Calculated properties

formula & space group & system & functional & remark & result \\
\hline
LiGaO2 & I-42d & (110) surface, 9.5 Å film & HISS & - & ionisation energy 8.0 eV \\
titanium monotelluride & P4/nmm & two-dimensional crystal, thickness 1 layer & MACE-MPA-0 (machine-learned potential) & doubtful: it includes the strain energy of another functional's geometry & ΔEf -0.6 eV per atom \\
Sc2AlN3 & - & slab model of the (100) surface, approximately 11 Å thick, {211} in cubic notation, with yttrium replacing the outermost scandium & LDA & - & calculated electronic band gap 0.0 eV \\
ZrTi2Al5 & I4/mmm & Ge_Al (next to 8 Al and 4 Zr), 1 out of 25 & HSE06 & doubtful: it includes the strain energy of another functional's geometry & ΔE_sub 0.1 eV \\
actinium oxide & P-3m1 & N_O (6-fold site), 1 out of 27 & SevenNet-0 (machine-learned potential) & - & ΔE_sub 5.0 eV \\
La3As2S(11-20) surface & P-3m1 & slab thickness = 12.8 Å & GGA-PBEsol & doubtful & near-Fermi-level density of states (DOS, window half-width ≈ 0.2 eV) 0.428 states/eV per atom \\
ZrSeTe & P21/m & sheet, 2 layers & rVV10 & - & cleavage energy Ecl 0.4 J/m^2 \\
K3NbSe2Te2(110) surface & Fmm2 & slab thickness = 16.2 Å & GGA-PBEsol & - & surface energy γ 0.2 J/m^2 \\
MgGa5(110) surface & C2/m & slab thickness = 11.0 Å & r²SCAN & - & vacuum work function 4.3 eV \\
K3BiO4 & P-1 & - & LDA & - & calculated HOMO-LUMO gap 1.400 eV \\
Nb2WTiSi4 & Pmm2 & - & r²SCAN & - & near-Fermi-level density of states (DOS, window half-width ≈ 0.4 eV) 0.476 states/eV per atom \\
MnPdNiGa(100) surface & I-4m2 & slab thickness = 5.7 Å & HISS & - & vacuum work function 4.2 eV \\